Relaxed structures from a DFT study of interstitial O near the interface of Al2O3 on Al0.25Ga0.75N(0001)

They can include metastable forms and reference structures, such as a clean host or a free molecule. Learned potentials proposed many of the starting structures, and made any amorphous part.

A periodic cell (Al71Ga56H4N75O80), relaxed in r2SCAN:
286
Lattice="11.4785 0 0 -0.4415 11.47 0 -0.3357 -0.4538 23.5157" pbc="T T T"
N 3.491 0.896 0.034
N 5.576 3.186 0.049
N 2.523 4.006 0.127
N 10.942 4.801 0.124
N 7.836 5.501 0.071
N 0.791 10.094 0.06
N 0.351 1.688 0.2
N 8.715 2.407 0.161
N 4.706 6.293 0.216
N 6.914 8.595 0.192
N 3.942 9.333 0.248
N 6.531 0.17 0.32
N 1.73 7.085 0.277
N 10.034 7.852 0.325
N 9.111 10.924 0.33
Al 5.173 1.466 0.736
Ga 2.176 2.185 0.728
Ga 7.343 3.727 0.696
Ga 10.47 3.011 0.752
Ga 4.315 4.466 0.773
Ga 1.215 5.259 0.808
Ga 9.564 6.007 0.812
Ga 6.533 6.768 0.787
Al 3.48 7.581 0.844
Ga 0.349 8.355 0.849
Ga 2.561 10.627 0.756
Ga 10.952 11.344 0.805
Al 8.279 0.723 0.881
Ga 8.66 9.096 0.901
Al 5.657 9.841 0.858
N 5.167 1.394 2.678
N 2.147 2.17 2.703
N 10.51 2.97 2.705
N 7.392 3.728 2.692
N 4.309 4.49 2.732
N 6.516 6.798 2.74
N 3.39 7.56 2.732
N 5.654 9.892 2.746
N 2.545 10.668 2.719
N 10.944 11.371 2.748
N 8.235 0.682 2.759
N 1.233 5.305 2.76
N 9.605 6.015 2.765
N 0.388 8.306 2.791
N 8.719 9.091 2.817
Al 6.498 0.183 3.338
Al 3.438 0.931 3.333
Ga 5.633 3.195 3.321
Ga 2.541 3.976 3.343
Ga 3.862 9.364 3.344
Ga 0.36 1.697 3.351
Ga 8.73 2.475 3.35
Ga 10.944 4.746 3.378
Ga 7.826 5.503 3.358
Ga 4.745 6.284 3.351
Al 1.676 7.045 3.373
Ga 10.064 7.808 3.379
Ga 6.946 8.579 3.403
Ga 0.803 10.114 3.392
Ga 9.159 10.891 3.389
N 6.52 0.173 5.237
N 3.402 0.891 5.251
N 0.311 1.716 5.309
N 8.782 2.471 5.309
N 5.644 3.211 5.28
N 2.541 3.972 5.297
N 10.925 4.7 5.339
N 7.808 5.54 5.311
N 4.792 6.31 5.309
N 1.662 7.03 5.272
N 10.034 7.835 5.33
N 3.836 9.38 5.296
N 0.824 10.121 5.339
N 9.172 10.834 5.341
N 6.988 8.556 5.355
Ga 8.285 0.674 5.916
Ga 5.174 1.424 5.893
Ga 2.096 2.186 5.939
Al 10.502 2.95 5.94
Ga 7.416 3.728 5.912
Ga 4.318 4.502 5.886
Ga 1.22 5.249 5.947
Ga 9.603 6.023 5.912
Al 6.528 6.8 5.906
Ga 3.426 7.574 5.912
Ga 0.346 8.321 5.933
Al 8.735 9.081 5.925
Ga 5.631 9.861 5.906
Al 2.549 10.625 5.918
Ga 11.389 -0.087 5.956
N 5.164 1.437 7.842
N 10.499 2.889 7.85
N 4.273 4.487 7.83
N 6.534 6.798 7.795
N 8.759 9.09 7.821
N 2.569 10.595 7.818
N -0.053 -0.059 7.915
N 8.29 0.695 7.874
N 2.061 2.219 7.919
N 7.447 3.691 7.867
N 1.251 5.214 7.925
N 9.616 6.008 7.853
N 3.433 7.61 7.866
N 0.352 8.305 7.883
N 5.586 9.863 7.853
Ga 5.635 3.226 8.426
Ga 4.76 6.29 8.413
Ga 6.967 8.61 8.429
Ga 6.508 0.18 8.483
Ga 3.401 0.91 8.495
Al 0.334 1.68 8.536
Al 8.752 2.434 8.457
Al 2.577 3.959 8.472
Ga 10.898 4.707 8.485
Ga 7.843 5.516 8.463
Ga 1.68 7.041 8.504
Ga 10.062 7.784 8.502
Al 3.858 9.365 8.462
Ga 0.81 10.085 8.53
Ga 9.199 10.877 8.493
N 8.78 2.442 10.343
N 4.771 6.266 10.338
N 6.469 0.187 10.437
N 5.618 3.256 10.362
N 2.662 3.967 10.389
N 10.853 4.678 10.444
N 7.816 5.528 10.415
N 6.948 8.689 10.362
N 3.859 9.395 10.357
N 9.223 10.876 10.44
N 3.38 0.873 10.464
N 0.313 1.674 10.493
N 1.694 7.006 10.484
N 10.071 7.749 10.451
N 0.856 10.031 10.496
Ga 7.419 3.702 10.906
Ga 1.215 5.171 10.857
Ga 6.51 6.86 10.949
Ga 5.142 1.493 10.996
Ga 2.102 2.209 11.044
Al 10.456 2.916 11.039
Al 4.4 4.541 10.976
Ga 3.495 7.583 10.973
Ga 8.757 9.1 10.988
Al 5.601 9.896 10.971
Ga 8.28 0.664 11.066
Ga 0.349 8.244 11.149
Al 2.562 10.583 11.097
Ga -0.053 -0.197 11.18
Ga 9.544 6.002 11.168
H 8.273 0.634 12.599
O 7.378 3.366 12.743
O 4.789 4.718 12.738
O 0.999 4.91 12.664
O 6.597 7.358 12.71
O 5.342 9.918 12.707
O 4.788 1.98 12.821
O 3.866 7.474 12.786
O 9.084 8.963 12.811
O 10.413 2.932 12.87
O 2.599 10.774 12.887
O 1.925 2.379 12.988
O 9.011 6.131 13.009
O -0.232 10.72 12.99
O 0.278 7.862 13.055
Al 8.149 7.668 13.546
Al 5.743 3.348 13.619
Al 0.546 3.451 13.634
Al 0.862 6.312 13.735
Al 5.326 8.314 13.692
Al 8.78 2.877 13.781
Al 4.063 6.005 13.758
Al 4.188 10.773 13.814
Al 3.388 2.109 13.966
Al 10.575 9.179 13.953
Al 1.159 11.152 14.168
O 2.453 5.802 14.501
O 8.728 1.291 14.617
O -0.352 5.485 14.673
O 6.975 8.576 14.745
O 5.59 0.429 14.802
Al 9.357 5.763 14.794
O 4.246 3.422 14.858
O 5.146 6.77 14.883
O 4.303 9.368 14.859
O 3.146 0.63 14.966
O 9.586 7.655 15.004
O 0.47 0.812 15.064
O 6.787 2.928 15.075
O 9.108 3.993 15.074
O 9.483 10.209 15.107
O 0.738 9.683 15.152
Al 10.192 0.454 15.25
Al 7.09 1.093 15.439
O 0.805 3.356 15.385
O 7.554 5.87 15.537
Al 8.011 9.557 15.84
Al 6.514 7.25 16.011
O 2.879 7.589 16.057
Al 7.558 4.162 16.194
Al -0.176 4.734 16.337
Al 2.385 5.909 16.279
Al 4.55 0.708 16.35
O 7.283 11.025 16.419
Al 4.026 9.008 16.524
Al 0.544 1.942 16.57
Al 4.474 3.716 16.606
O 10.315 1.262 16.791
O 9.764 5.749 16.869
Al 9.613 7.52 16.947
Al 0.829 9.381 16.862
O 6.173 1.364 17.023
O 0.853 5.973 16.96
O 7.959 8.192 16.992
O 3.819 2.171 17.144
O 2.335 8.416 17.141
O 5.997 4.389 17.239
O 5.318 7.968 17.232
O 3.342 4.898 17.306
O 3.973 10.648 17.304
O 10.715 8.872 17.358
O -0.225 3.398 17.559
O 8.529 3.725 17.676
Al 7.16 0.304 17.941
O 1.477 1.344 18.026
Al 9.621 2.386 17.961
O 1.518 9.937 18.464
Al 9.084 5.267 18.586
O 8.473 1.137 18.66
Al 3.261 2.24 18.817
O 9.717 7.157 18.912
Al 5.059 7.603 18.948
Al 5.889 4.564 19.057
Al 10.217 9.207 19.08
O 5.876 10.751 19.109
Al 1.468 -0.002 19.208
O 2.092 3.58 19.25
O 8.629 10.054 19.231
Al 4.056 10.594 19.222
Al 0.268 3.372 19.348
Al 2.929 5.205 19.251
O 4.64 5.933 19.274
O 3.75 8.757 19.321
O -0.672 10.933 19.283
O 1.701 6.557 19.4
O 3.383 0.559 19.514
O 10.546 2.071 19.505
O 4.776 3.209 19.518
O 10.646 4.859 19.506
Al 1.946 8.378 19.5
Al 9.806 0.412 19.594
O 7.527 5.138 19.582
Al -0.161 6.58 19.713
Al 7.06 9.636 19.749
O 6.485 8.028 19.817
O 0.128 8.43 19.955
O 1.563 -0.287 21.087
O 6.7 2.014 21.22
O 0.532 3.53 21.236
O 3.048 5.037 21.182
O 3.983 10.556 21.215
O 9.257 0.539 21.313
O 2.04 8.619 21.34
Al 5.212 2.867 21.422
O 5.782 4.69 21.417
O 3.412 2.224 21.457
O 8.923 3.777 21.48
Al 7.579 5.054 21.52
O 10.815 6.292 21.473
O 7.2 9.689 21.519
Al 3.19 0.399 21.576
O 8.006 6.848 21.61
O 4.814 7.556 21.607
O 9.995 9.198 21.585
Al 0.477 9.536 21.63
Al 10.583 4.471 21.727
Al 8.314 2.053 21.783
Al 2.229 3.562 21.757
Al 6.611 7.994 21.763
Al 4.458 5.818 21.869
Al 3.665 8.933 21.889
Al 9.618 7.46 22.014
Al 8.724 10.399 22.029
H 0.016 1.211 22.693
H 6.218 -0.303 22.81
H 1.357 6.652 22.771

A periodic cell (Al71Ga56H4N75O80, net moment 2 μB), relaxed in r2SCAN:
286
Lattice="11.4785 0 0 -0.4415 11.47 0 -0.3357 -0.4538 23.5157" pbc="T T T"
N 3.495 0.892 0.018
N 0.795 10.09 0.048
N 2.534 3.997 0.119
N 10.937 4.784 0.094
N 7.837 5.488 0.076
N 0.362 1.678 0.194
N 8.722 2.392 0.178
N 4.702 6.288 0.201
N 6.919 8.58 0.188
N 3.945 9.331 0.232
N 6.534 0.146 0.333
N 1.73 7.079 0.265
N 10.033 7.842 0.319
N 9.107 10.919 0.337
N 5.606 3.161 0.462
Ga 2.182 2.175 0.735
Ga 2.554 10.613 0.745
Al 5.153 1.359 0.812
Ga 10.488 2.999 0.751
Ga 7.439 3.741 0.775
Ga 4.265 4.52 0.824
Ga 1.202 5.255 0.79
Ga 9.576 6.004 0.804
Ga 6.535 6.759 0.789
Al 3.477 7.584 0.834
Ga 0.347 8.353 0.84
Ga 10.953 11.333 0.803
Al 8.28 0.708 0.901
Ga 8.663 9.086 0.903
Al 5.661 9.815 0.86
N 5.164 1.368 2.725
N 2.153 2.168 2.704
N 10.517 2.967 2.704
N 7.412 3.728 2.743
N 1.234 5.303 2.745
N 6.518 6.794 2.741
N 3.394 7.561 2.723
N 5.657 9.886 2.747
N 2.547 10.668 2.712
N 10.946 11.371 2.746
N 8.236 0.679 2.774
N 4.305 4.496 2.764
N 9.61 6.013 2.758
N 0.391 8.306 2.782
N 8.721 9.088 2.817
Ga 5.636 3.189 3.344
Al 6.508 0.165 3.369
Al 3.425 0.922 3.361
Ga 0.363 1.695 3.36
Ga 8.749 2.463 3.381
Ga 2.529 3.975 3.361
Ga 10.947 4.747 3.382
Ga 7.837 5.517 3.383
Ga 4.748 6.299 3.372
Al 1.678 7.045 3.369
Ga 10.069 7.806 3.382
Ga 6.95 8.577 3.412
Ga 3.862 9.365 3.35
Ga 0.805 10.112 3.394
Ga 9.165 10.886 3.399
N 6.524 0.176 5.257
N 3.399 0.899 5.266
N 0.314 1.726 5.313
N 8.789 2.476 5.327
N 5.644 3.216 5.291
N 2.541 3.981 5.303
N 10.929 4.709 5.337
N 7.814 5.551 5.324
N 4.795 6.32 5.318
N 1.666 7.038 5.264
N 10.036 7.84 5.329
N 3.838 9.391 5.297
N 0.827 10.129 5.337
N 9.175 10.84 5.346
N 6.99 8.564 5.357
Ga 8.289 0.679 5.939
Ga 5.175 1.429 5.914
Ga 7.419 3.736 5.927
Ga 4.317 4.511 5.903
Ga 9.612 6.029 5.93
Al 6.532 6.811 5.921
Ga 3.425 7.587 5.923
Ga 0.349 8.329 5.937
Al 8.737 9.087 5.933
Ga 5.631 9.866 5.926
Al 2.55 10.633 5.934
Ga -0.086 -0.079 5.965
Ga 2.096 2.198 5.96
Al 10.51 2.964 5.957
Ga 1.222 5.263 5.958
N 4.272 4.505 7.838
N 6.539 6.815 7.8
N 8.759 9.104 7.822
N 2.572 10.615 7.828
N -0.052 -0.04 7.916
N 8.29 0.713 7.888
N 5.163 1.451 7.857
N 2.063 2.245 7.929
N 10.506 2.915 7.859
N 7.446 3.705 7.871
N 1.258 5.239 7.922
N 9.627 6.017 7.864
N 3.437 7.633 7.866
N 0.353 8.324 7.878
N 5.588 9.88 7.867
Ga 5.634 3.243 8.442
Ga 4.763 6.312 8.422
Ga 6.97 8.625 8.446
Ga 6.506 0.198 8.509
Ga 3.396 0.934 8.518
Al 0.336 1.701 8.547
Al 8.758 2.457 8.467
Al 2.572 3.99 8.498
Ga 10.921 4.73 8.519
Ga 7.848 5.531 8.471
Ga 1.684 7.064 8.516
Ga 10.065 7.8 8.508
Al 3.859 9.385 8.48
Ga 0.811 10.101 8.539
Ga 9.201 10.89 8.499
N 8.789 2.476 10.346
N 4.778 6.296 10.334
N 5.615 3.279 10.371
N 2.655 4.014 10.407
N 7.823 5.544 10.412
N 10.07 7.768 10.445
N 6.947 8.708 10.373
N 3.861 9.426 10.372
N 9.22 10.896 10.437
N 6.466 0.212 10.466
N 3.366 0.912 10.481
N 0.311 1.702 10.486
N 10.896 4.709 10.479
N 1.704 7.057 10.473
N 0.853 10.06 10.493
Ga 7.418 3.725 10.915
Ga 5.127 1.523 11.026
Al 4.4 4.577 10.981
Ga 1.243 5.247 10.954
Ga 6.517 6.872 10.964
Ga 3.5 7.608 10.993
Ga 8.759 9.117 10.995
Al 5.603 9.912 10.993
Ga 8.289 0.694 11.061
Ga 2.084 2.262 11.074
Al 10.471 2.948 11.051
Al 2.554 10.616 11.105
Ga -0.054 -0.158 11.166
Ga 9.559 6.015 11.169
Ga 0.347 8.268 11.155
H 8.322 0.692 12.594
O 7.364 3.363 12.745
O 4.808 4.771 12.724
O 6.628 7.353 12.724
O 5.346 9.894 12.731
O 4.745 2.033 12.838
O 1.123 5.136 12.767
O 3.891 7.464 12.79
O 9.087 8.985 12.811
O 10.413 3.003 12.867
O 2.602 10.807 12.893
O 1.869 2.51 12.984
O 9.012 6.095 12.981
O 0.232 7.941 13.033
O -0.238 10.798 12.966
Al 5.718 3.387 13.607
Al 8.19 7.662 13.553
Al 8.785 2.838 13.739
Al 0.495 3.689 13.69
Al 5.338 8.28 13.704
Al 4.037 6.001 13.805
Al 4.168 10.716 13.815
Al 10.626 9.255 13.902
Al 3.319 2.216 13.962
Al 0.829 6.511 14
Al 1.594 -0.239 14.173
O 8.696 1.268 14.613
O -0.377 5.261 14.602
O 2.505 6.003 14.667
O 5.551 0.381 14.799
O 4.177 3.568 14.803
Al 9.328 5.686 14.758
O 6.965 8.578 14.752
O 5.147 6.777 14.91
O 4.224 9.297 14.866
O 3.09 0.739 14.966
O 0.404 0.825 15.048
O 9.516 7.564 14.952
O 6.702 2.894 15.067
O 9.043 3.925 15.069
O 0.769 9.769 15.1
O 9.486 10.174 15.102
Al 10.154 0.426 15.261
Al 7.049 1.079 15.417
O 0.841 3.319 15.419
O 7.548 5.834 15.516
O 0.647 7.35 15.648
Al 8.014 9.536 15.839
Al 6.539 7.234 16.001
Al 7.511 4.128 16.152
Al 4.516 0.754 16.309
Al -0.186 4.632 16.315
Al 2.301 6.375 16.379
O 7.284 11.012 16.41
Al 0.512 1.895 16.533
Al 4.331 3.9 16.537
Al 0.949 8.9 16.621
Al 4.052 9.034 16.564
O 10.277 1.225 16.813
O 9.791 5.697 16.827
Al 9.663 7.483 16.839
O 2.629 8.053 16.896
O 6.145 1.341 17.02
O 3.797 2.28 17.037
O 8 8.161 16.98
O 5.931 4.468 17.131
O 0.838 5.795 17.132
O 5.363 7.982 17.226
O 3.285 5.135 17.294
O 10.753 8.808 17.316
O 3.958 10.681 17.294
O -0.263 3.345 17.569
O 8.477 3.715 17.671
Al 7.152 0.288 17.918
O 1.512 1.295 17.968
Al 9.583 2.37 17.966
O 1.542 9.772 18.329
Al 3.087 2.17 18.621
Al 9.084 5.272 18.556
O 8.44 1.125 18.691
Al 5.894 4.63 18.903
O 9.721 7.085 18.895
Al 5.066 7.611 18.929
Al 10.26 9.211 18.973
Al 1.501 -0.145 19.078
O 5.892 10.728 19.098
O 2.083 3.569 19.184
Al 2.915 5.225 19.181
O 8.661 10.033 19.227
Al 4.075 10.592 19.199
O -0.653 10.925 19.227
O 4.81 3.242 19.336
Al 0.25 3.347 19.346
O 4.658 5.942 19.294
O 3.764 8.761 19.316
O 1.682 6.566 19.398
O 3.396 0.57 19.465
O 10.535 2.045 19.51
O 10.623 4.813 19.544
Al 1.944 8.378 19.48
Al 9.812 0.385 19.582
O 7.493 5.127 19.566
Al -0.183 6.573 19.715
Al 7.086 9.614 19.734
O 6.491 8.015 19.816
O 0.1 8.432 19.966
O 1.601 -0.331 21.016
Al 5.186 2.886 21.019
O 3.047 5.018 21.136
O 0.556 3.502 21.228
O 3.994 10.558 21.194
O 9.224 0.527 21.307
O 2.043 8.599 21.327
O 6.595 1.98 21.381
Al 3.207 0.393 21.54
O 3.523 2.25 21.478
O 8.883 3.738 21.47
O 5.749 4.604 21.463
Al 7.552 5.025 21.508
O 10.808 6.276 21.475
O 7.203 9.673 21.511
O 7.995 6.816 21.611
O 4.817 7.538 21.608
O 9.992 9.193 21.627
Al 0.47 9.516 21.603
Al 10.57 4.445 21.676
Al 8.276 2.026 21.803
Al 2.253 3.557 21.75
Al 4.45 5.796 21.841
Al 6.611 7.981 21.751
Al 3.669 8.926 21.864
Al 9.611 7.45 22.004
Al 8.72 10.385 22.034
H 0.027 1.207 22.688
H 6.205 -0.309 22.822
H 1.354 6.652 22.76

A periodic cell (Al71Ga56H4N75O80, charge -2), relaxed in r2SCAN:
286
Lattice="11.4785 0 0 -0.4415 11.47 0 -0.3357 -0.4538 23.5157" pbc="T T T"
N 3.489 0.887 0.021
N 5.576 3.176 0.056
N 2.527 3.994 0.114
N 10.947 4.795 0.076
N 7.841 5.493 0.07
N 0.798 10.096 0.055
N 0.353 1.682 0.191
N 8.721 2.397 0.157
N 4.71 6.289 0.179
N 6.923 8.588 0.183
N 3.949 9.331 0.233
N 6.534 0.165 0.314
N 1.735 7.084 0.258
N 10.046 7.838 0.302
N 9.107 10.916 0.33
Al 5.17 1.459 0.722
Ga 2.18 2.179 0.711
Ga 10.476 3.016 0.726
Ga 7.345 3.719 0.679
Ga 4.317 4.47 0.746
Ga 2.564 10.621 0.739
Ga 1.214 5.253 0.77
Ga 9.576 5.997 0.78
Ga 6.53 6.758 0.762
Al 3.49 7.575 0.814
Ga 0.355 8.355 0.827
Al 5.662 9.834 0.841
Ga 10.953 11.339 0.791
Al 8.281 0.718 0.874
Ga 8.671 9.08 0.882
N 5.167 1.396 2.674
N 2.149 2.173 2.696
N 10.513 2.976 2.692
N 7.394 3.73 2.688
N 4.311 4.497 2.719
N 1.235 5.31 2.737
N 9.611 6.017 2.748
N 6.518 6.801 2.728
N 3.396 7.564 2.713
N 5.658 9.897 2.736
N 2.55 10.672 2.713
N 10.945 11.377 2.742
N 8.236 0.686 2.756
N 0.392 8.311 2.778
N 8.724 9.091 2.806
Al 6.498 0.187 3.333
Al 3.438 0.936 3.328
Ga 0.362 1.705 3.342
Ga 8.734 2.481 3.342
Ga 5.632 3.2 3.311
Ga 2.543 3.984 3.327
Ga 7.831 5.508 3.343
Ga 4.747 6.288 3.34
Ga 3.865 9.367 3.332
Ga 10.949 4.753 3.363
Al 1.681 7.049 3.354
Ga 10.069 7.807 3.366
Ga 6.948 8.582 3.39
Ga 0.806 10.12 3.382
Ga 9.161 10.893 3.379
N 6.519 0.186 5.236
N 3.402 0.906 5.249
N 0.312 1.733 5.305
N 8.784 2.484 5.305
N 5.642 3.224 5.275
N 2.542 3.988 5.285
N 10.929 4.714 5.327
N 7.811 5.553 5.302
N 4.794 6.324 5.302
N 1.666 7.045 5.257
N 10.035 7.845 5.321
N 6.988 8.57 5.346
N 3.839 9.396 5.289
N 0.826 10.136 5.333
N 9.171 10.847 5.336
Ga 8.284 0.69 5.92
Ga 5.174 1.439 5.899
Ga 2.098 2.207 5.942
Al 10.504 2.97 5.941
Ga 7.415 3.742 5.911
Ga 4.316 4.517 5.889
Ga 1.223 5.266 5.943
Ga 9.608 6.032 5.913
Al 6.53 6.814 5.903
Ga 3.428 7.59 5.91
Ga 0.348 8.334 5.927
Al 8.735 9.092 5.919
Ga 5.631 9.875 5.911
Al 2.552 10.642 5.92
Ga 11.39 -0.071 5.952
N 5.16 1.459 7.849
N 10.5 2.921 7.849
N 4.268 4.512 7.832
N 6.538 6.818 7.79
N 8.756 9.107 7.812
N 2.573 10.623 7.82
N -0.054 -0.032 7.91
N 8.284 0.72 7.879
N 2.061 2.253 7.921
N 7.441 3.711 7.864
N 1.255 5.245 7.913
N 9.624 6.02 7.853
N 3.437 7.639 7.861
N 0.351 8.328 7.872
N 5.586 9.887 7.86
Ga 5.629 3.251 8.442
Ga 4.762 6.317 8.421
Ga 6.967 8.629 8.44
Ga 6.499 0.205 8.508
Ga 3.393 0.943 8.516
Al 0.333 1.712 8.54
Al 8.755 2.463 8.464
Al 2.569 3.999 8.499
Ga 10.919 4.736 8.517
Ga 7.847 5.535 8.47
Ga 1.683 7.068 8.514
Ga 10.062 7.801 8.505
Al 3.857 9.39 8.48
Ga 0.812 10.107 8.532
Ga 9.196 10.894 8.49
N 8.787 2.481 10.346
N 4.779 6.302 10.337
N 5.606 3.287 10.372
N 2.649 4.027 10.41
N 7.824 5.545 10.413
N 10.066 7.766 10.44
N 6.946 8.712 10.369
N 3.857 9.43 10.377
N 9.216 10.895 10.427
N 6.455 0.218 10.471
N 3.358 0.923 10.481
N 0.307 1.715 10.48
N 10.893 4.713 10.476
N 1.703 7.062 10.469
N 0.855 10.068 10.486
Ga 7.411 3.728 10.925
Ga 5.115 1.536 11.047
Al 4.393 4.586 11.001
Ga 1.235 5.257 10.978
Ga 6.52 6.874 10.969
Ga 3.497 7.607 11.012
Ga 8.76 9.116 11.005
Al 5.601 9.912 11
Ga 8.286 0.696 11.058
Ga 2.077 2.277 11.091
Al 10.469 2.958 11.068
Al 2.552 10.627 11.117
Ga -0.055 -0.145 11.151
Ga 9.56 6.013 11.194
Ga 0.342 8.274 11.156
H 8.324 0.675 12.589
O 7.34 3.352 12.749
O 4.782 4.777 12.744
O 6.655 7.347 12.724
O 5.351 9.872 12.738
O 1.088 5.168 12.785
O 3.884 7.445 12.807
O 9.105 8.973 12.813
O 4.717 2.059 12.851
O 10.401 3.017 12.88
O -0.229 10.835 12.941
O 2.617 10.834 12.905
O 1.86 2.539 12.989
O 9.033 6.068 13.008
O 0.231 7.966 13.02
Al 5.699 3.398 13.635
Al 8.221 7.642 13.576
Al 8.767 2.84 13.749
Al 5.352 8.247 13.721
Al 0.483 3.726 13.754
Al 4.175 10.682 13.829
Al 3.996 5.989 13.865
Al 10.669 9.296 13.897
Al 3.295 2.257 13.999
Al 0.811 6.549 14.056
Al 1.58 -0.168 14.183
O 8.667 1.259 14.605
O -0.362 5.229 14.665
O 2.475 5.975 14.726
O 5.51 0.38 14.807
O 4.174 3.59 14.84
Al 9.335 5.654 14.842
O 6.973 8.559 14.761
O 5.166 6.764 14.903
O 4.224 9.268 14.877
O 3.044 0.798 15.007
O 0.359 0.891 15.003
O 9.486 7.531 14.982
O 6.67 2.88 15.085
O 8.991 3.907 15.078
O 0.75 9.84 15.077
O 9.486 10.177 15.076
Al 10.134 0.432 15.26
Al 7.023 1.061 15.423
O 0.921 3.337 15.465
O 7.518 5.803 15.593
O 0.655 7.347 15.638
Al 8.033 9.516 15.841
Al 6.536 7.226 16.032
Al 7.471 4.095 16.21
Al 4.485 0.77 16.35
Al -0.105 4.666 16.428
O 7.28 10.991 16.394
Al 2.108 6.368 16.455
Al 0.927 8.87 16.54
Al 0.524 1.894 16.55
Al 4.316 3.924 16.587
Al 4.025 9.003 16.582
O 10.275 1.172 16.824
O 9.797 5.664 16.813
Al 9.67 7.457 16.884
O 2.594 8.048 16.925
O 6.146 1.313 17.027
O 7.998 8.161 17
O 3.826 2.3 17.128
O 5.92 4.39 17.248
O 5.346 7.955 17.239
O 3.312 5.193 17.292
O 10.743 8.826 17.287
O 3.963 10.665 17.29
O 0.867 5.636 17.479
O -0.307 3.289 17.559
O 8.477 3.679 17.685
Al 7.157 0.261 17.917
O 1.505 1.319 17.98
Al 9.585 2.337 17.965
O 1.55 9.794 18.337
Al 9.087 5.229 18.563
O 8.45 1.083 18.684
Al 3.283 2.239 18.805
O 9.741 7.037 18.845
Al 5.056 7.567 18.944
Al 10.313 9.252 18.944
Al 1.528 -0.11 19.051
Al 5.874 4.536 19.056
Al 2.858 5.251 19.131
O 5.909 10.682 19.083
O 2.109 3.569 19.216
O 8.692 10.006 19.232
Al 4.089 10.577 19.2
O -0.632 10.945 19.214
Al 0.275 3.308 19.317
O 3.779 8.757 19.328
O 4.641 5.907 19.353
O 3.407 0.531 19.459
O 10.519 2.037 19.521
O 4.815 3.152 19.543
O 1.753 6.627 19.511
Al 1.948 8.415 19.48
Al 9.828 0.376 19.584
O 10.62 4.767 19.559
O 7.519 5.108 19.579
Al -0.123 6.53 19.611
Al 7.112 9.572 19.707
O 6.498 7.98 19.809
O 0.096 8.428 19.938
O 1.578 -0.322 21.019
O 0.544 3.463 21.222
O 3.031 5.008 21.18
O 4.003 10.563 21.208
O 9.273 0.509 21.313
O 6.695 1.952 21.254
O 2.038 8.644 21.336
O 3.411 2.19 21.444
Al 5.217 2.837 21.4
O 5.793 4.655 21.434
O 10.843 6.279 21.427
Al 3.178 0.375 21.535
O 8.908 3.747 21.481
Al 7.583 5.034 21.497
O 7.223 9.657 21.489
Al 10.588 4.452 21.623
O 8.025 6.828 21.606
O 4.823 7.555 21.609
O 10.019 9.195 21.638
Al 0.465 9.529 21.593
Al 2.235 3.539 21.73
Al 6.622 7.973 21.742
Al 8.321 2.022 21.769
Al 4.452 5.801 21.794
Al 3.671 8.933 21.86
Al 9.652 7.442 21.974
Al 8.732 10.373 22.023
H 0.02 1.21 22.684
H 6.218 -0.298 22.803
H 1.36 6.65 22.752
